First-principles data

| Compound | System | Theory | Remark | Result |
|---|---|---|---|---|
| gaseous Sc(nacnac)3 | nacnac: N,N'-dimethyl-2,4-pentanediiminato | PBE0-D3(BJ) | - | permanent electric dipole moment 0.09 D; ε_HOMO -4.98 eV; theoretical H-L gap 4.24 eV; zero point energy 1528.4 kJ mol⁻¹; standard entropy S° at 298 K 852 J/(mol K); harmonic wavenumber of the most intense infrared absorption 1619 cm^-1 |
| isolated Ba⁰–Pb⁰ atom pair | lowest electronic state found, positive if the Pb end is positive | scalar-relativistic r²SCAN | - | electric dipole moment μ(r = 2.6 Å) -6.32 D; electric dipole moment μ(r = 2.8 Å) -7.45 D |
| gaseous [ScMe3]2 | - | PBE0-D3(BJ) | - | permanent electric dipole moment 0.02 D; ε_HOMO -6.72 eV; theoretical H-L gap 5.24 eV; zero point energy 532.2 kJ mol⁻¹; standard entropy S° at 298 K 591 J/(mol K); harmonic wavenumber of the most intense infrared absorption 573 cm^-1 |
| isolated Br⁰–Tl⁰ atom pair | lowest electronic state found, positive if the Tl end is positive | scalar-relativistic r²SCAN | - | electric dipole moment μ(r = 1.4 Å) -2.15 D; electric dipole moment μ(r = 1.5 Å) -2.06 D; electric dipole moment μ(r = 1.6 Å) -1.85 D; electric dipole moment μ(r = 1.8 Å) -1.09 D; electric dipole moment μ(r = 2 Å) 0.03 D; electric dipole moment μ(r = 2.2 Å) 1.37 D |
| gaseous RhHCl2(CO) | - | ωB97X-D3(BJ) | - | net dipole moment 1.12 D |
| gaseous InCl2Br | name: bromodichloroindium | ωB97M-V without VV10//ωB97X-D3(BJ) | - | net dipole moment 0.50 D |
| gaseous Si(CH3)3(NHSiH2NHSiH2OCH3) | - | ωB97X-D3(BJ) | - | net dipole moment 1.15 D |
| gaseous NiCpF | name: (cyclopentadienyl)fluoronickel | ωB97M-V without VV10//ωB97X-D3(BJ) | - | net dipole moment 3.69 D |
| gaseous In(iPr-amd)3 | from the crystal with space group R3, 1 formula unit per primitive cell, an ordered model of a disordered crystal | rev-vdW-DF2 | - | permanent electric dipole moment (μ) 0.13 D; lowest harmonic vibrational frequency 33 cm^-1; mean bond length ⟨d(In–N)⟩ 2.280 Å |
| gaseous ZrBr2 | - | PBE0-D3(BJ) | a ground state's spin is unsure | permanent electric dipole moment 1.55 D; ε_HOMO -5.76 eV; theoretical H-L gap 2.90 eV; zero point energy 3.4 kJ mol⁻¹; standard entropy S° at 298 K 331 J/(mol K); harmonic wavenumber of the most intense infrared absorption 307 cm^-1 |
| gaseous AlH(NCO) | name: hydrido(isocyanato)aluminium | ωB97M-V without VV10//ωB97X-D3(BJ) | - | net dipole moment 2.33 D |
| isolated Zn⁰–Lu⁰ atom pair | lowest electronic state found, positive if the Lu end is positive | scalar-relativistic r²SCAN | - | electric dipole moment μ(r = 1.4 Å) 2.66 D; electric dipole moment μ(r = 1.5 Å) 2.68 D; electric dipole moment μ(r = 1.6 Å) 2.68 D; electric dipole moment μ(r = 1.8 Å) 2.68 D; electric dipole moment μ(r = 2 Å) 2.72 D; electric dipole moment μ(r = 2.2 Å) 0.45 D |
| an isolated pair of neutral In and Sn atoms | lowest electronic state found, positive if the Sn end is positive | scalar-relativistic r²SCAN | - | electric dipole moment μ(r = 0.8 Å) 0.78 D; electric dipole moment μ(r = 0.9 Å) -4.17 D; electric dipole moment μ(r = 1 Å) 0.24 D; electric dipole moment μ(r = 1.1 Å) -0.01 D; electric dipole moment μ(r = 1.2 Å) 0.16 D; electric dipole moment μ(r = 1.3 Å) -0.03 D |
| gaseous Rh(hfac)(cod) | cod: 1,5-cyclooctadiene, hfac: hexafluoroacetylacetonato | PBE0-D3(BJ) | - | permanent electric dipole moment 3.61 D; ε_HOMO -6.47 eV; theoretical H-L gap 4.02 eV; zero point energy 660.6 kJ mol⁻¹; standard entropy S° at 298 K 608 J/(mol K); harmonic wavenumber of the most intense infrared absorption 1236 cm^-1 |
| isolated Li⁰–Na⁰ atom pair | lowest electronic state found, positive if the Na end is positive | scalar-relativistic r²SCAN | - | electric dipole moment μ(r = 0.6 Å) 0.97 D; electric dipole moment μ(r = 0.7 Å) 1.25 D; electric dipole moment μ(r = 0.8 Å) 1.25 D; electric dipole moment μ(r = 0.9 Å) 1.16 D; electric dipole moment μ(r = 1 Å) 1.04 D; electric dipole moment μ(r = 1.1 Å) 0.92 D |
| gaseous MoH(CH3O)Cp(CO)(NO) | - | ωB97X-D3(BJ) | - | net dipole moment 2.86 D |
| gaseous Hf(OSiH2OSiH2OH)CpCl2 | - | ωB97X-D3(BJ) | - | net dipole moment 2.69 D |
| gaseous SiS | name: silicon monosulfide | ωB97M-V without VV10//ωB97X-D3(BJ) | - | net dipole moment 1.94 D |
| gaseous NiCl(OH) | name: chloro(hydroxo)nickel | ωB97M-V without VV10//ωB97X-D3(BJ) | - | net dipole moment 1.94 D |
| gaseous Zr(NMe2)3(iPr-amd) | iPr-amd: N,N'-diisopropylacetamidinato | PBE0-D3(BJ) | - | permanent electric dipole moment 2.71 D; ε_HOMO -5.32 eV; theoretical H-L gap 4.96 eV; zero point energy 1281.1 kJ mol⁻¹; standard entropy S° at 298 K 773 J/(mol K); harmonic wavenumber of the most intense infrared absorption 1590 cm^-1 |
| gaseous NbF3 | - | PBE0-D3(BJ) | a ground state's spin is unsure | molecular dipole 1.10 D; ε_HOMO -6.22 eV; theoretical H-L gap 3.48 eV; zero-point vibration energy 13.9 kJ mol⁻¹; standard entropy S° at 298 K 325 J/(mol K) |
| gaseous GeCl2(NEtMe) | name: dichloro(ethylmethylamido)germanium | ωB97M-V without VV10//ωB97X-D3(BJ) | - | net dipole moment 3.66 D |
| gaseous InCl2(OPh) | - | PBE0-D3(BJ) | - | permanent electric dipole moment 0.80 D; ε_HOMO -6.70 eV; theoretical H-L gap 3.96 eV; zero point energy 253.5 kJ mol⁻¹; standard entropy S° at 298 K 451 J/(mol K); harmonic wavenumber of the most intense infrared absorption 1286 cm^-1 |
| gaseous Mo(OSi(CH3)(OSiH3)2)(OH)F4 | - | ωB97X-D3(BJ) | - | net dipole moment 1.87 D |